Task: estimate the MACE-MPA-0 (machine-learned potential) result for Ba2ScGaO4F2 (I4/mmm) (+1% biaxial strain parallel to (110), zero out-of-plane strain).
Answer: strain energy E_s 1.878 meV per atom and average in-plane normal stress (+ tensile, − compressive) 2.064 GPa

Task: estimate the PET-OMat-S (machine-learned potential) result for Si7C (Amm2) (-1.2% biaxial strain in the (001) plane).
Answer: strain energy E_s 2.735 meV per atom and average in-plane normal stress (+ tensile, − compressive) -1.995 GPa

Task: estimate the MACE-MPA-0 (machine-learned potential) result for TaNb3As2P2 (Cm) (-1% biaxial strain in the (001) plane).
Answer: strain energy E_s 3.610 meV per atom and average in-plane normal stress (+ tensile, − compressive) -3.573 GPa

Task: estimate the rigid-ion Morse (force field) result for CoNiO2 (R-3m) (+1.5% uniaxial strain along [0001]) (remark: doubtful: it relaxed to a cell whose proportions differ from the given one's by over 8%).
Answer: strain energy E_s 1.822 meV per atom and uniaxial stress σ (positive in tension) 4.188 GPa